1. Cl6 K2 Ru1 (I4/mmm): r²SCAN+rVV10 highest magnetic moment on any atom 1.32 μB, magnetization 0.00 T
2. Ca$_2$MnAs$_2$ (Ibam, orthorhombic): PBE computed minimum direct band gap 1.00 eV